Computed values

| Formula | Symmetry | Case | Functional | Remark | Result |
|---|---|---|---|---|---|
| rhombohedral SnCd3SeTe3 | R3m, No. 160 | fixed Mg3SnSeTe3 cell | DFT-r2SCAN | - | mean distance to the nearest neighbour 2.953 Å; mean distance from the Cd site to its 6 nearest neighbours 2.973 Å |
| Sn4SbAs2 | Ama2 | - | DFT-r2SCAN | doubtful: it includes the strain energy of another functional's geometry | energy relative to the I-42m order 28.53 meV/atom |